Computed values

Cl-covered Mo(100) at a coverage of 7.6 Cl atoms/nm², starting from the clean surface, 0.79 nm² cell; r2SCAN+rVV10 (remark: from a provisional projection; r2SCAN+rVV10's magnetism here may be an artefact); mean ICOHP in the starting surface of the molybdenum–molybdenum back bonds that remain intact, surface Mo subsequently bonded to 1 added Cl: -2.18 eV; mean ICOHP per intact Mo–Mo back bond in the modified surface, surface Mo carrying 1 added Cl: -1.84 eV